DFT results

formula  case  functional  density of states within about 0.2 eV of the Fermi level [states/eV per atom]
CaF2-type cobalt disilicide  (110) face, 15.0 Å film  DFT-PBEsol  0.448
C49-titanium disilicide  (001) face, 7.1 Å film  DFT-PBEsol  0.459